Y3Sc2InN6 (Cm), P substituting for N (next to 2 In, 3 Sc and 1 Y), 1 in 12 | DFT (r2SCAN) | length of lattice vector a 17.50 angstrom | lattice parameter b 3.394 angstrom | unit-cell edge length c 5.951 angstrom | average bond length at the dopant site (6 nearest neighbors) 2.519 angstrom | change in average atomic volume 5.063 %
ordered In0.5Al0.5Sb0.5As0.5 (No. 156), Sn substitutional on Al (Sn_{Al}), substituted fraction x = 1/9 | DFT (r2SCAN) | length of lattice vector a 4.363 angstrom | unit-cell edge length c 7.137 angstrom | average bond length at the dopant site (4 nearest neighbors) 2.796 angstrom | change in average atomic volume 1.732 %